compound; case; theory; remark; isotropic hyperfine constant a(²⁹Si) [MHz]; b(²⁹Si) (A∥ = a + 2b) [MHz]
silicon; complex of H at an interstitial site and a substitutional Ag impurity, charge -1, spin 1/2, about Cs symmetry, nucleus: Si with 4 Si at 2.36 to 2.37 Å, 3.84 Å from the atom with the most spin, mean of 2 alike; r2SCAN on HSE06 geometries; "not fully relaxed; the isotropic part lacks core polarization"; -32.2; -4.19